Computed values

TASK run on Si7 Sn1 (Pmm2) finished: calculated band gap = 0.7 eV
LDA run on AuAgCl6 (R-3), -0.5% biaxial strain in the (0001) plane (remark: without LO-TO splitting) finished: highest phonon wavenumber at q = 0 (without LO–TO splitting) = 305 cm^-1